ordered GaSe0.5S0.5 (R3m), +2% biaxial strain in the (0001) plane, other dimensions held / rev-vdW-DF2 / hole effective mass (harmonic mean over directions): 0.281 m0 / energy difference ΔE with respect to the unstrained lattice: 6.347 meV per atom / average in-plane normal stress (+ tensile, − compressive): 2.256 GPa